Simulation summary

* YTl2BiSe3S (Pm): HSE06 (remark: doubtful: it includes the strain energy of another functional's geometry) energy of mixing from YTl2BiS4 and YTl2BiSe4 in the P2/m structure -2.901 meV/atom